Computed values

When Ge3Si3C4 [R3m, #160] is calculated with r2SCAN+rVV10, the lattice constant a is 2.912 Å, the unit cell dimension c is 53.62 Å, the density is 4.430 g/cm³, the average nearest-neighbor distance is 1.975 Å, the shortest C–X distance (X in the first shell) is 1.753 Å and the maximum first-shell C–neighbour separation r_max is 1.977 Å.

When InBPSb [P3m1] (-3.6% uniaxial strain along [1-100]) is calculated with r2SCAN, the strain energy is 12.51 meV per atom and the uniaxial stress (tension positive) is -4.994 GPa.

When Rb2CoF4 [I4/mmm] (spins alternating (101) planes) is calculated with r2SCAN, the calculated energy band gap is 1.55 eV.

We ran HSE06+D3 on germanium disulfide (GeS2) [P2_1/c, #14] and found that its electron band mass is 0.80 m0.